Computed values

We ran vdW-DF on a (010)-oriented surface of Ge2NiPd in P21/m (film thickness 3.5 Å) (remark: doubtful: it includes the strain energy of another functional's geometry) and found that its E_surf is 0.75 J/m².

When a (11-20)-oriented surface of CdCuS2 in P3m1 (film thickness 3.8 Å) is calculated with PBEsol, the E_surf is 0.37 J/m².

When a (001)-oriented surface of B1 potassium hydride (film thickness 5.6 Å) is calculated with optB88-vdW, the E_surf is 0.25 J/m².

We ran PBEsol on a (11-20)-oriented surface of CoNiPd in P3m1 (film thickness 3.9 Å) and found that its E_surf is 2.25 J/m².

When the (110) surface of zinc-blende FeN in F-43m (10.3 Å film) is calculated with r2SCAN (remark: doubtful: this method may have relaxed the cell to another structure than the given one), the E_surf is 1.84 J/m².

We ran r2SCAN on the (010) surface of SnSiO4 in Cmmm (9.7 Å film) and found that its E_surf is 1.53 J/m².

When a (001)-oriented surface of HfPtSi in Pnma (film thickness 7.6 Å) is calculated with PBE, the E_surf is 2.28 J/m².

When a (11-20)-oriented surface of AlGaInP3 in P3m1 (film thickness 5.9 Å) is calculated with PBE (remark: doubtful: it includes the strain energy of another functional's geometry), the E_surf is 0.74 J/m².

When a (010)-oriented surface of CuInSSe in Cc (film thickness 4.0 Å) is calculated with PET-OMat-S (machine-learned potential), the E_surf is 0.29 J/m².

We ran r2SCAN on a (110)-oriented surface of CuRu2Ti in P4/mmm (film thickness 8.7 Å) (remark: doubtful: it includes the strain energy of another functional's geometry) and found that its E_surf is 2.07 J/m².

We ran PBE on a (001)-oriented surface of Cu3Ni2 in Immm (film thickness 12.7 Å) and found that its E_surf is 2.29 J/m².

We ran PET-OMAD-S (machine-learned potential) on a (11-20)-oriented surface of CuPt-ordered AsGa2P (film thickness 4.0 Å) and found that its E_surf is 0.62 J/m².

When a (11-20)-oriented surface of CHfNTa in R3m (film thickness 7.9 Å) is calculated with rev-vdW-DF2 (remark: doubtful: it includes the strain energy of another functional's geometry), the E_surf is 3.45 J/m².

We ran PBE on a (100)-oriented surface of MoN2W in Pnnm (film thickness 4.9 Å) and found that its E_surf is 1.63 J/m².

When a (001)-oriented surface of zinc tin antimonide in P-4m2 (film thickness 18.8 Å) is calculated with PBE+D3(BJ) (remark: doubtful: it includes the strain energy of another functional's geometry), the E_surf is 0.45 J/m².

When a (110)-oriented surface of Mo2TaW in Fm-3m (film thickness 9.1 Å) is calculated with PBEsol (remark: doubtful: it includes the strain energy of another functional's geometry), the E_surf is 3.19 J/m².

When a (100)-oriented surface of Mo2Ta in Fmmm (film thickness 9.5 Å) is calculated with PBEsol, the E_surf is 3.66 J/m².

When the (100) surface of TiO2(B) in C2/m (11.8 Å film) is calculated with Buckingham (force field), the E_surf is 1.20 J/m². In the lab, TiO2 (rutile, P42/mnm) shows a mean surface energy of 2.2 J/m² (calorimetry).

We ran MACE-MPA-0 (machine-learned potential) on a (110)-oriented surface of CoFe2Ni in Pmmm (film thickness 4.0 Å) and found that its E_surf is 1.97 J/m².

When the (110) surface of ScAlN2 in P4/mmm (8.5 Å film) is calculated with PBE (remark: doubtful: it includes the strain energy of another functional's geometry), the E_surf is 0.88 J/m².

We ran PBE on the (11-20) surface of CuPt-ordered AlGaAs2 in R3m (10.0 Å film) (remark: doubtful: it includes the strain energy of another functional's geometry) and found that its E_surf is 0.64 J/m².

We ran PET-OMAD-S (machine-learned potential) on a (11-20)-oriented surface of C2HfSi in R3m (film thickness 8.3 Å) and found that its E_surf is 1.50 J/m².

We ran PBE on the (110) surface of NbP in I41md (7.0 Å film) (remark: doubtful: it includes the strain energy of another functional's geometry) and found that its E_surf is 2.18 J/m².

We ran r2SCAN on the (100) surface of Zn5S3Te2 in C2 (4.5 Å film) (remark: doubtful: it includes the strain energy of another functional's geometry) and found that its E_surf is 0.60 J/m².